- O₇Pr₃Sb (Cmcm), (201) surface, top layer O (out of PrSbO₂), then PrO (out of PrO₂), O, PrO (out of PrO₂) and PrSbO₂, from the bulk band edges: r2SCAN (remark: 4f levels left out) E_vac − E_VBM 6.39 eV
- SSr₃Te₂ (P3̄m1), (101̄0) surface, top layer Sr (out of SrTe), then Te (out of SrTe) and SrS, from the bulk band edges: HSE06 E_vac − E_VBM 3.14 eV